At the r²SCAN level, La2ThScNi3Cu (No. 25) shows a shear modulus of 21 GPa and a Young's modulus of 56 GPa.
According to r²SCAN, LaY(BO3)2 (R-3) has a volume of 13 Å³/atom.
At the r²SCAN level, Ba3Nb32VO56 (No. 6) (remark: the magnetic order is undecided) shows a largest atomic moment of 1.91 μB and a magnetisation of 0.03 T.
At the r²SCAN level, Hg2In30O46(O2) (P1) shows a shear modulus of 57 GPa and a Young's modulus of 152 GPa.
At the PBEsol level, NaBa3BiO6 (No. 167) shows a density of 6.59 g/cm³ and an energy above competing phases of -106 meV/atom.
At the HSE06 level, LaPaO4 (I41/amd) shows a calculated least direct gap of 4.66 eV, a density of 8.68 g/cm³ and an energy above competing phases of 39 meV/atom.
According to r2SCAN+U, La4FeGa3O12 (No. 167) has a density of 7.07 g/cm³ and an energy above competing phases of 8 meV/atom.
At the r²SCAN level, Ta4Si3O16 (No. 217) shows a volume of 11 Å³/atom.
At the r²SCAN level, RbTi5O8 (Cm) shows a formation energy of -3.0 eV/atom.
According to r²SCAN, Ir8O (No. 166) has a formation energy of 0.1 eV/atom.
At the r²SCAN level, the (101) surface of Zn4PS2Br (I-42m) (remark: may be polar) shows a surface energy of 0.6 J/m2.
At the HSE06 level, TiSn7O16 (No. 69) shows a magnetic moment of 0.0 μB/atom.
At the r2SCAN+rVV10 level, Ba2Mg8Mn3Rh6Pd6 (No. 166) shows a volume of 18 Å³/atom.
According to r2SCAN+rVV10, KHg2GaS4 (No. 23) has a density of 5.25 g/cm³, an energy above competing phases of 25 meV/atom and a cohesive energy of 2.94 eV/atom.
According to r2SCAN+rVV10, Na2Sr5Ca4Sn3O4 (No. 65) has a formation energy of -1.7 eV/atom.
According to r²SCAN, the (001) surface plane of Cu7Si2 (No. 15) (slab: large) has an adsorption energy of H by r2SCAN of 0.23 eV.